DFT results

## Ho3Mg3CuAu2 [P-62m], element: H
r²SCAN results
remark: 4f levels left out
calculated E_g (H-filled): 0.00 eV

## tetragonal Mn1 O4 Ti1 [P-42₁m], element: H
r2SCAN+U results
calculated E_g (H-filled): 1.28 eV